When Gd₂SnH₂ (I4/mmm, tetragonal) is calculated with DFT-r2SCAN, the sizes of spin moments (with spin-orbit coupling, Gd) is 6.90 μB.

When ScUS₃ (Cmcm, orthorhombic) is calculated with DFT-r2SCAN, the sizes of spin moments (with spin-orbit coupling, U) is 2.30 μB.

We ran DFT-r2SCAN on Sr₄Th₃PuN₈ (R-3m, rhombohedral) and found that its sizes of spin moments (with spin-orbit coupling, Pu) is 3.53 μB and its net spin moment (with spin-orbit coupling) is 3.85 μB per formula unit.

When EuZn2Sn2 (P4/nmm) is calculated with DFT-r2SCAN, the sizes of spin moments (with spin-orbit coupling, Eu) is 6.88 μB.

We ran r2SCAN+U on Ba₃PuZr₂O₉ (P-3m1, trigonal) and found that its sizes of spin moments (with spin-orbit coupling, Pu) is 3.36 μB.

When CeMn₂I₈ (C2/m, monoclinic) is calculated with r2SCAN+U+rVV10, the sizes of spin moments (with spin-orbit coupling, Mn) is 4.49 μB.

We ran DFT-r2SCAN on Pb₂Cu₃B₄O₁₁ (P2/c, monoclinic) and found that its sizes of spin moments (with spin-orbit coupling, Cu) is 0.66 μB.

When Fr4AmO5 (C2) is calculated with DFT-r2SCAN, the sizes of spin moments (with spin-orbit coupling, Am) is 2.87 μB.

We ran r2SCAN+rVV10 on K2AuCl4 (P4/mmm) and found that its sizes of spin moments (with spin-orbit coupling, Au) is 0.41 μB.

When hexagonal TlNiF3 (P63/mmc) is calculated with r2SCAN+U, the sizes of spin moments (with spin-orbit coupling, Ni) is 1.74 μB and the net spin moment (with spin-orbit coupling) is 0.67 μB per formula unit.

We ran DFT-r2SCAN on Cu₅Zn₄Te₃O₁₈ (C2/c, monoclinic) and found that its sizes of spin moments (with spin-orbit coupling, Cu) is 0.67 μB.

We ran r2SCAN+rVV10 on Cm2Se2S (Cmcm) and found that its sizes of spin moments (with spin-orbit coupling, Cm) is 6.50 μB.

When Ca₂Rh₃Bi₄ (Fmmm, orthorhombic) is calculated with DFT-r2SCAN, the sizes of spin moments (with spin-orbit coupling, Rh) is 0.24 μB and the net spin moment (with spin-orbit coupling) is 0.76 μB per formula unit.

We ran r2SCAN+rVV10 on YRhBi₂ (I4/mmm, tetragonal) and found that its sizes of spin moments (with spin-orbit coupling, Rh) is 0.45 μB and its net spin moment (with spin-orbit coupling) is 0.49 μB per formula unit.

We ran DFT-r2SCAN on Th(BH₄)₃ (Fm-3c, cubic) and found that its sizes of spin moments (with spin-orbit coupling, Th) is 0.17 μB and its net spin moment (with spin-orbit coupling) is 0.72 μB per formula unit.

When Rb₂OsBr₅Cl (I4mm, tetragonal) is calculated with r2SCAN+rVV10, the sizes of spin moments (with spin-orbit coupling, Os) is 1.03 μB.

We ran DFT-r2SCAN on Eu₂UO₅ (C2/c, monoclinic) and found that its sizes of spin moments (with spin-orbit coupling, Eu) is 6.28 μB, its sizes of spin moments (with spin-orbit coupling, U) is 0.78 μB and its net spin moment (with spin-orbit coupling) is 13.89 μB per formula unit.

We ran DFT-r2SCAN on LiMnUS₄ (Imma, orthorhombic) and found that its sizes of spin moments (with spin-orbit coupling, Mn) is 4.26 μB, its sizes of spin moments (with spin-orbit coupling, U) is 1.26 μB and its net spin moment (with spin-orbit coupling) is 5.93 μB per formula unit.

When BaCu(TeO₃)₂ (C2/c, monoclinic) is calculated with r2SCAN+U, the sizes of spin moments (with spin-orbit coupling, Cu) is 0.67 μB.

When Fr₈CmO₆ (P-1, triclinic) is calculated with r2SCAN+rVV10, the sizes of spin moments (with spin-orbit coupling, Cm) is 5.36 μB and the net spin moment (with spin-orbit coupling) is 5.83 μB per formula unit.

When MnTeF₂ (R-3m, rhombohedral) is calculated with r2SCAN+U+rVV10, the sizes of spin moments (with spin-orbit coupling, Mn) is 4.26 μB and the net spin moment (with spin-orbit coupling) is 4.91 μB per formula unit.

We ran r2SCAN+rVV10 on FrEuPS₄ (P2₁/m, monoclinic) and found that its sizes of spin moments (with spin-orbit coupling, Eu) is 6.80 μB and its net spin moment (with spin-orbit coupling) is 6.97 μB per formula unit.

We ran DFT-r2SCAN on NiAu₅ (Cmmm, orthorhombic) and found that its sizes of spin moments (with spin-orbit coupling, Ni) is 0.35 μB.

We ran DFT-r2SCAN on Eu₃WO₆Cl₃ (P6₃/m, hexagonal) and found that its sizes of spin moments (with spin-orbit coupling, Eu) is 6.00 μB.